Computed values

According to RPBE//r2SCAN+rVV10, the ligand transfer F* + GeCl4 → Cl* + GeFCl3, which hands Cl to a top Si atom (originally bonded to 3 O and 1 F) on amorphous SiO2 film surface carrying 4.1 fluorine atoms per nm² (surface unit cell of 1.45 nm²) (remark: r2SCAN+rVV10 missed its lab check on barriers; one patch of a glass that a learned potential made; the surface is metastable, as it has a lower form) has an activation barrier relative to the adsorbed state of 2.04 eV, a relative energy of the transition state, with the separated reactants as zero of 2.45 eV, a reverse activation energy from the adsorbed products of 0.48 eV and a maximum energy climb along the path through desorption, from any state to a later one of 2.45 eV.